Simulation summary

compound & symmetry & case & method & remark & result \\
\hline
RbCuSn$_3$ & I4mm, no. 107 & (0 0 1) surface plane & RPBE & on the Cu side of (001), C next to Cu, O to Cu and Sn & dissociative adsorption barrier of gas-phase CO$_2$ (RPBE) 1.722 eV; dissociative chemisorption energy of CO$_2$ with fragments on neighbouring sites at the RPBE level 1.01 eV \\
PtS & P42/m & (121) surface & RPBE & on (121), C next to Pt, O to S & dissociative adsorption barrier of gas-phase CO$_2$ (RPBE) 1.656 eV; dissociative chemisorption energy of CO$_2$ with fragments on neighbouring sites at the RPBE level 0.79 eV \\
In$_5$Bi$_2$Te & Cm, no. 8 & (0 0 1) surface plane & RPBE & on the In side of (001), next to In & dissociative adsorption barrier of gas-phase CO$_2$ (RPBE) 2.013 eV; CO$_2$ dissociation TS energy (RPBE) 2.01 eV \\
holmium digallide & P6/mmm, no. 191 & (10$\bar{1}$1) surface plane & RPBE & on (10−11), with the saddle 0.32 eV below the gas & dissociative adsorption barrier of gas-phase CO$_2$ (RPBE) 0.00 eV \\
CoIr$_4$ & R$\bar{3}$m, no. 166 & (0001) surface plane & RPBE & on the first side of (0001), next to Ir & dissociative adsorption barrier of gas-phase CO$_2$ (RPBE) 1.097 eV; CO$_2$ dissociation TS energy (RPBE) 1.10 eV; dissociative chemisorption energy of CO$_2$ with fragments on neighbouring sites at the RPBE level -0.21 eV \\
Ti$_2$CoNi & P4/mmm, no. 123 & (1 1 0) surface plane & RPBE & on (110) & dissociative adsorption barrier of gas-phase CO$_2$ (RPBE) 0.00 eV \\
PrCoGe & P4/nmm, no. 129 & (0 0 1) surface plane & RPBE & on (001), with the saddle 0.11 eV below the gas & dissociative adsorption barrier of gas-phase CO$_2$ (RPBE) 0.00 eV \\
Hf$_3$Cu$_2$Ge$_3$ & Cmcm, no. 63 & (1 3 0) surface plane & RPBE & on (130), with the saddle 0.91 eV below the gas & dissociative adsorption barrier of gas-phase CO$_2$ (RPBE) 0.00 eV \\
In$_5$Sn$_2$Bi$_5$ & C2/m, no. 12 & (3 1 $\bar{3}$) surface plane & RPBE & on (31−3), C next to In, O to In and Sn & dissociative adsorption barrier of gas-phase CO$_2$ (RPBE) 1.949 eV; CO$_2$ dissociation TS energy (RPBE) 1.95 eV \\
CoZn$_{13}$ & C2/m, no. 12 & (1 1 0) surface plane & RPBE & on (110), next to Zn & dissociative adsorption barrier of gas-phase CO$_2$ (RPBE) 1.11 eV; dissociative chemisorption energy of CO$_2$ with fragments on neighbouring sites at the RPBE level 0.90 eV; CO$_2$ dissociation TS energy (RPBE) 1.11 eV \\
In3GaSb4 & P-43m & (110) surface & RPBE & on (110), next to In & dissociative adsorption barrier of gas-phase CO$_2$ (RPBE) 1.47 eV; CO$_2$ dissociation TS energy (RPBE) 1.47 eV \\
TlGaS & P31m, no. 157 & (10$\bar{1}$0) surface plane & RPBE & on (10−10), next to Ga & dissociative adsorption barrier of gas-phase CO$_2$ (RPBE) 1.52 eV; CO$_2$ dissociation TS energy (RPBE) 1.52 eV \\
fcc Ir & Fm-3m & (111) surface & RPBE & on (111) & dissociative adsorption barrier of gas-phase CO$_2$ (RPBE) 1.227 eV; dissociative chemisorption energy of CO$_2$ with fragments on neighbouring sites at the RPBE level -0.11 eV; CO$_2$ dissociation TS energy (RPBE) 1.23 eV \\